DFT results

DFT (r2SCAN) run on F6H3K2Na (space group C2/m, no. 12) (remark: doubtful) finished: m_h* (harmonic average over directions) = 7.158 m₀
r2SCAN+rVV10 run on HgPb6S6Se (space group R3m, no. 160) finished: m_h* (harmonic average over directions) = 0.646 m₀
vdW-DF2 run on Br6RbSnY (space group P312, no. 149) finished: m_h* (harmonic average over directions) = 3.711 m₀
WC run on Cl6Cs2GeHg (space group Fm-3m, no. 225) finished: m_h* (harmonic average over directions) = 0.466 m₀
WC run on BiI6KSr (space group P312, no. 149) (remark: doubtful) finished: m_h* (harmonic average over directions) = 1.711 m₀
MS1 run on BiCaIO2 (space group Cmcm, no. 63) finished: m_h* (harmonic average over directions) = 1.497 m₀
r2SCAN+D3(BJ)-ATM run on BaMgSrTe3 (space group Cmcm, no. 63) finished: m_h* (harmonic average over directions) = 0.537 m₀
rVV10 run on Br3HgLi (space group C2/m, no. 12) finished: m_h* (harmonic average over directions) = 1.018 m₀